First-principles data

Formula & Space group & System & observed & Theory & Remark & E_surf [J/m2] \\
\hline
hexagonal magnesium boron nitride(21-30) & - & - & - & r²SCAN & - & 1.2 \\
LaAgZnAs2 (lanthanum silver zinc arsenide) & P3m1, No. 156 & (10-12) slab & - & r2SCAN+rVV10 & - & 0.8 \\
Zr-Fe-Co compound ZrFeCo & Imma, No. 74 & (101) slab & - & r²SCAN & - & 2.4 \\
Y3Se2S(105) & Immm, No. 71 & - & - & r2SCAN+rVV10 & - & 0.9 \\
BaBS3(112) & P1, No. 1 & - & - & r²SCAN & - & 0.2 \\
CdZn3Se4 (cadmium zinc selenide) & P-43m, No. 215 & (210) slab & - & r²SCAN & - & 0.5 \\
CuS2Br6(1-10) & P-1, No. 2 & - & - & r2SCAN+rVV10 & - & 0.2 \\
CuCd2GaTe4 (copper cadmium gallium telluride) & I-4, No. 82 & (101) slab & - & r2SCAN+rVV10 & may be polar & 0.6 \\
zinc-blende indium phosphide(100) & F-43m, No. 216 & - & InP (F-43m): surface energy = 0.86 J/m² ((110) face, fracture surface energy) & r2SCAN+rVV10 & - & 1.1 \\
Ba-Pt-Ag compound Ba6PtAg & P-31c, No. 163 & (10-10) slab & - & r²SCAN & - & 0.3 \\
kappa-aluminum oxide(011) & - & - & Al2O3 (phase not stated): mean surface energy = 0.9 J/m² & r²SCAN & may be polar & 1.6 \\
Ba-Ag-In-Sn compound BaAgIn2Sn & I4mm, No. 107 & (101) slab & - & r²SCAN & - & 0.7 \\
ZrFeSi (zirconium iron silicide) & Pnma, No. 62 & (100) slab & - & r²SCAN & - & 2.6 \\
barium yttrium oxide (BaY2O4) & Pnma, No. 62 & (001) slab & - & r²SCAN & - & 0.9 \\
magnesium nitride (Mg3N2) & Ia-3, No. 206 & (111) slab & - & r2SCAN+rVV10 & - & 1.4 \\
RbH2I3O9(001) & P1, No. 1 & - & - & r2SCAN+rVV10 & - & 0.4 \\
Y10Ta4O25 & Pm & (102) surface & - & r2SCAN+rVV10 & may be polar & 1.8 \\
La6WO12 (lanthanum tungsten oxide) & R-3, No. 148 & (0001) slab & - & r2SCAN+rVV10 & - & 0.9 \\
jacobsite (manganese ferrite) & - & (110) slab & - & r2SCAN+U & - & 1.6 \\
Li-Ca-Zn compound LiCaZn & C2/m, No. 12 & (001) slab & - & r²SCAN & - & 0.6 \\
Y3CoO6 (yttrium cobalt oxide) & R-3, No. 148 & (11-23) slab, spin polarisation off & - & r²SCAN & may be polar & 1.4 \\
CdBeS2 (cadmium beryllium sulfide) & Pna2_1, No. 33 & (110) slab & - & r²SCAN & - & 0.5 \\
Mg-Pd-Ga compound Mg2Pd2Ga & Immm, No. 71 & (013) slab & - & r²SCAN & - & 1.1 \\
Zr5CuSb3 (zirconium copper antimonide) & P6_3/mcm, No. 193 & (21-30) slab & - & r²SCAN & - & 1.4 \\